Simulation summary

When the (110) surface of LiBa2RuO6 (space group Fm-3m) (5.6 Å film) is calculated with HSE06 hybrid DFT, the EA is 4.6 eV.